{"compound": "ScHfFe4", "space_group": "P63mc, #186", "method": "r²SCAN", "modulus of rigidity [GPa]": 81, "modulus of elasticity in tension [GPa]": 204}
{"compound": "Cs4TaAsS3", "space_group": "P1, #1", "method": "HSE06+D3", "theoretical minimum direct band gap [eV]": 2.65, "theoretical SOC-corrected band gap [eV]": 2.56, "density [g/cc]": 4.69, "energy above the convex hull of competing phases [meV per atom]": 60}
{"compound": "K3BiO", "space_group": "Cm, #8", "method": "r2SCAN+rVV10", "theoretical bandgap energy [eV]": 1.01}
{"compound": "Mo6Cu3Zn2Al13", "space_group": "Pmmm", "method": "r²SCAN", "density [g/cc]": 5.99, "energy above the convex hull of competing phases [meV per atom]": 80, "energy of cohesion [eV per atom]": 4.21, "electronic density of states at the Fermi level N(E_F) [per eV per atom]": 0.32}